transition-state theory with Eckart tunneling on r²SCAN-D4//ωB97X-D3(BJ) gives the silylation channel of the gas-phase CrO2Cl2 + Si2Cl6 reaction leading to CrO2(SiCl3)Cl + SiCl4 (remark: not checked against measurements) a log10 of the rate constant in cm³ molecule⁻¹ s⁻¹ (100 °C, high-pressure limit) of -46.2, a log10 of the rate constant in cm³ molecule⁻¹ s⁻¹ (200 °C, high-pressure limit) of -39.7, a log10 of the rate constant in cm³ molecule⁻¹ s⁻¹ (300 °C, high-pressure limit) of -35.5 and a log10 of the rate constant in cm³ molecule⁻¹ s⁻¹ (400 °C, high-pressure limit) of -32.4.
r²SCAN+rVV10 predicts that the added Al atom (originally bonded to 5 F) carrying 1 acnac (the surface has 1 F fewer; acnac = 4-iminopent-2-en-2-olate) on α-AlF3(01-12) plus one AlF3 unit (1.92 nm^2 surface supercell) (remark: a state may be metastable) has a Bader charge of the Al atom of 2.62 e, a total Bader charge of the ligands of -0.78 e, an outward displacement of the Al atom of 0.57 Å, a length of the Al atom's shortest bond to the surface of 1.73 Å and a number of the Al atom's remaining bonds to the surface of 2.
r²SCAN with semicore states predicts that an O atom (bonded to 4 Ga at 1.91 to 2.25 Å) in amorphous form of Ga2O3 (defect-free quenched configuration #5) (remark: such values missed their lab check; a learned potential made the glass; the sign means little, as η is near 1) has a quadrupole coupling C_Q of ¹⁷O of 2.22 MHz.
RPBE//r²SCAN+rVV10 gives the reaction O-H* + O-AlH2(NEtMe2)* → (O)2AlH(NEtMe2)* + H2 (later ligand exchange; following O-H* + AlH3(NEtMe2) → O-AlH2(NEtMe2)* + H2; the grafted Al is bonded to one O and one OH of the surface) on hydroxylated α-Al2O3(0001) surface bearing 15.3 bridging OH per nm² (slab area 1.37 nm² per cell) (remark: r2SCAN+rVV10 missed its lab check on barriers) an activation barrier of 0.69 eV.
r²SCAN ΔSCF gives a Ga atom (neighbours O at 1.89, 1.96, 2.10, 2.17 and 2.27 Å; H at 1.63 Å; nearest metal Ga at 2.97 Å; 1.63 Å from the defect) at interstitial H (charge -1; as H on metal; nearest metals Ga at 1.6 Å, Zn at 2.2 Å, Ga at 2.5 Å, Zn at 2.9 Å and Zn at 3.0 Å) in amorphous Ga-Zn mixed oxide with a molar Ga-to-Zn ratio of 1:1 (remark: not checked against measurements; a learned potential made the glass; usually not the lowest form at this charge; without the cell's charged background, about 0.2 eV higher per unit of positive charge) a core-level Ga 2p binding-energy shift (relative to its element's mean in the defect-free film) of -0.26 eV.
r²SCAN predicts that an O atom (bonded to 1 In and 3 Zn; 3.42 Å from the defect) at interstitial H (charge +1; as a hydroxyl; nearest metals Zn at 2.3 Å, Zn at 2.4 Å, Zn at 2.5 Å, Zn at 2.5 Å and Zn at 2.8 Å) in amorphous In-Zn mixed oxide with a molar In-to-Zn ratio of 1:5 (remark: not checked against measurements; a learned potential made the glass; without the cell's charged background, about 0.2 eV higher per unit of positive charge; with the core hole its sign may differ) has an initial-state O 1s binding-energy shift (relative to its element's mean in the defect-free film) of 0.05 eV and an initial-state O 1s binding-energy shift (relative to the same atom without the defect) of 0.09 eV.
r²SCAN-D4//ωB97X-D3(BJ) gives the gas-phase formation of GeH3Cl and BH2Cl from GeH2Cl2 and BH3 via ligand exchange (remark: not checked against measurements) an activation enthalpy at 298 K (from separated reactants, singlet path) of 17.7 kJ/mol.
r²SCAN gives a vacancy–nitrogen defect pair (VP–NP) in gallium phosphide (in the q = +3 charge state) a Bader charge of Ga (one atom 1.6 Å from the defect's centre) of 0.96 e, a Bader charge of Ga (mean over 2 atoms 2.8 Å from the defect's centre) of 0.98 e, a Bader charge of P (mean over 2 atoms 3.2 Å from the defect's centre) of -0.79 e, a Bader charge of Ga (mean over 2 atoms 3.5 Å from the defect's centre) of 0.74 e, a Bader charge of Ga (one atom 3.9 Å from the defect's centre) of 0.93 e and a Bader charge of P (mean over 2 atoms 4.2 Å from the defect's centre) of -0.79 e.
GGA-PBEsol gives hexagonal zinc sulfide (P63mc, No. 186) (wurtzite phase, under pure shear stress on the (0001) plane in the [1-100] direction) a true shear stress (at 21% shear strain) of 4.89 GPa, a true shear stress (at 24.5% shear strain) of 5.26 GPa, a true shear stress (at 28% shear strain) of 5.45 GPa, a true shear stress (at 31.5% shear strain) of 5.41 GPa and a true shear stress (at 35% shear strain) of 4.65 GPa.
r²SCAN ΔSCF on r²SCAN+rVV10 geometries gives a Cl atom (in Cl3Zr; bonded to Zr; accepting an H bond from O; one of 3 alike) of the adsorbed product of the step O-H* + ZrCl4 → O-ZrCl3* + HCl on hydroxylated wurtzite ZnO(10-10), with 3.0 terminal OH, 3.0 bridging OH and 3.0 H2O per nm² of surface (coverage 0.75 × 10¹⁴ cm⁻²) (remark: its lab check passed, but had no case like this; the product may have lower forms) a core-level Cl 2p3/2 binding energy (from the vacuum level of the adsorbate-free surface, calibrated to one measured line) of 203.01 eV.
r²SCAN predicts that a lithium–iron defect pair (LiGa–FeGa) in gallium nitride (charge -2, Cs symmetry, local vibrational mode: the 9th highest of 9, in a phonon gap) (remark: its lab check passed, but had no case like this) has an isotope shift of the harmonic wavenumber (⁶Li in place of ⁷Li at the defect's Li) of 10.0 cm-1 and an isotope shift of the harmonic wavenumber (¹⁵N in place of ¹⁴N at an N 2.03 Å from the defect's Li) of -2.7 cm-1.
HSE06 on r²SCAN geometries gives an In atom (bonded to 5 O; 3.87 Å from the defect) at interstitial H (charge +1; as a hydroxyl; nearest metals Zn at 2.4 Å, In at 2.5 Å, Zn at 2.7 Å, In at 2.8 Å and Ga at 2.8 Å) in a-InGaZnO (In:Ga:Zn = 3:1:2) (remark: such values missed their lab check, which had only other elements; a learned potential made the glass) a quadrupole coupling C_Q of ¹¹⁵In of -131 MHz.
r²SCAN gives an O atom (neighbours Ga at 1.82 Å (which has 4 O), Ga at 1.84 Å (4 O), In at 2.25 Å (6 O)) in a-InGaZnO (In:Ga:Zn = 2:3:1) (defect-free quenched configuration #3) (remark: not checked against measurements; a learned potential made the glass) an initial-state O 1s binding-energy shift (relative to its element's mean in the defect-free film) of -0.10 eV.
r²SCAN predicts that a single N atom inserted into amorphous W36Si14N50 (in one cell, at the most stable site, with nearby atoms Si 1.77, W 2.09, W 2.29, W 2.32 Å away) (remark: a learned potential made the glass) has a vibrational frequency of N in the fixed host (lowest of three modes) of 426 cm⁻¹, a vibrational frequency of N in the fixed host (middle of three modes) of 475 cm⁻¹ and a vibrational frequency of N in the fixed host (highest of three modes) of 709 cm⁻¹.
binary-encounter-Bethe (BEB) theory on Hartree-Fock orbitals with an ωB97M-V threshold predicts that gaseous FeOBr (name: bromooxoiron) (remark: not checked against measurements; its ionization threshold is unsure) has a total electron-impact ionization cross section at 12 eV of 0.302 Å².
TASK on r²SCAN geometries predicts that heavily bismuth-doped β-Ga2O3 (C2/m) with dopants occupying 8.33% of the gallium sites (3.2×10²¹ atoms/cm³) (ordered array of neutral impurities, 6 nearest-neighbor O, pure host's r2SCAN lattice, spin-orbit coupling neglected) (remark: not checked against measurements) has a mean energy of the Bi p level in the conduction band (above the valence band edge) of 7.35 eV, a bottom of the Bi p level in the conduction band (above the valence band edge) of 6.36 eV, a top of the Bi p level in the conduction band (above the valence band edge) of 8.40 eV, a filling of the Bi p level in the conduction band of 0.0 % and a share on Bi of the Bi p level in the conduction band of 31 %.
TASK on r²SCAN geometries gives Be-substituted GaAlAs2 (P-4m2, 3.12% of Ga atoms replaced, dopant density 3.4×10²⁰ cm⁻³) (ordered alloy, periodically repeated neutral dopants, lattice constants fixed at the undoped r2SCAN values, no SOC) (remark: not checked against measurements) a Fermi level below the valence band edge of 0.122 eV and a Fermi level below the conduction band edge of 2.119 eV.
TASK on r²SCAN geometries predicts that wurtzite CdS (P63mc) with Br on 6.25% of the S sites (1.2×10²¹ cm⁻³) (periodic array of neutral dopants, at the undoped r2SCAN+rVV10 lattice, no spin-orbit coupling) (remark: not checked against measurements) has a band velocity relative to the undoped band's (corrected for the array's band folding, at the Fermi surface) of 0.99, a spectral weight kept by the unfolded band (at the Fermi surface) of 94 %, a share of the band on Br (at the Fermi surface) of 2.7 % and a share of the band on the replaced atom before doping (at the Fermi surface) of 3.0 %.
r²SCAN predicts that nitrogen interstitial close to the SiO2/Si3N4 interface (3.1 Å into the amorphous Si3N4 from interface 1, bonded to 1 N + 2 Si at charge +1, bonded to 3 Si at charge -3, Fermi level at the VBM of amorphous Si3N4, against N2 molecules) (remark: one site in one model; not checked against measurements) has a formation energy (charge +1) of 1.21 eV, a formation energy (charge 0) of 1.46 eV, a formation energy (charge -1) of 2.36 eV, a formation energy (charge -2) of 4.82 eV and a formation energy (charge -3) of 7.36 eV.
r²SCAN+rVV10 gives the reaction Sn-O + NH3 → Sn-NH2 + H-O of one molecule with one Sn-O bond in amorphous SnO2 network (for cleavage of one 2.05 Å bond selected for a low transition-state energy, where the attacked Sn has 5 O neighbors and the departing O has 3 Sn neighbors, with angles of 106° and 126° to the bond at that O) (remark: a learned potential made the glass; other bonds change too) a zero-point correction to the energy of the molecule beside the bond before it reacts (relative to the free gas and the empty glass) of 0.18 eV.
r²SCAN+rVV10 gives a polar Pca2_1 ZrO2(001) slab between the (110) faces of two molybdenum electrodes shorted together (8 cation planes thick, bcc Mo strained to fit the film, abrupt single-domain model, polarization counted from cubic fluorite, with 1/2 O removed and 1/2 F added for each outermost cation at its top interface, polarized away from the top interface) (remark: the same calculation in HSE06 missed its lab check) an electron barrier (interface that the polarization points away from) of 1.39 eV, an electron barrier (interface that the polarization points toward) of 1.43 eV, a hole barrier (interface that the polarization points away from) of 3.02 eV and a hole barrier (interface that the polarization points toward) of 2.99 eV.
r²SCAN predicts that a Zn atom (bonded to 5 O; 2.36 Å from the defect) at interstitial H (charge -1; as a hydroxyl; nearest metals Zn at 2.4 Å, Zn at 2.5 Å, Zn at 2.5 Å, Zn at 2.6 Å and In at 3.0 Å) in amorphous In-Zn oxide (In:Zn = 2:1) (remark: not checked against measurements; a learned potential made the glass; it may ionize in a larger cell; metals trap two of the electrons, and in HSE06 such forms are almost never as stable as charge +1; without the cell's charged background, about 0.2 eV higher per unit of positive charge; with the core hole its sign may differ) has an initial-state Zn 1s binding-energy shift (relative to its element's mean in the defect-free film) of -0.20 eV and an initial-state Zn 1s binding-energy shift (relative to the same atom without the defect) of -0.01 eV.
r²SCAN+rVV10 on rev-vdW-DF2 geometries gives an ordered monolayer of the amine C8H19N (R-NH2 → RNH2*, R = octyl) on bare Ag(111) (5.56 molecules per nm², 2 per cell) (remark: this kind of calculation missed its lab check; such changes were mostly too negative; not every molecule is bonded to the surface) a change in work function on coating of -1.78 eV.
r²SCAN gives an O atom (bonded to 2 In and 2 Zn; 3.57 Å from the defect) at an O vacancy (charge +2; the missing O was bonded to 5 Zn; nearest metals Zn at 2.0 Å, Zn at 2.1 Å, Zn at 2.1 Å, Zn at 2.5 Å and Zn at 2.5 Å) in amorphous In-Zn mixed oxide with a molar In-to-Zn ratio of 1:2 (remark: such values missed their lab check; a learned potential made the glass; includes a lasting rearrangement of the glass) a quadrupole coupling C_Q of ¹⁷O of 3.59 MHz and a field-gradient asymmetry η of 0.40.